First-principles data

## Si7C (space group No. 215), P atom occupying a C lattice site (PC), 1/4 substitution
PBE results
substitutional energy: -1.51 eV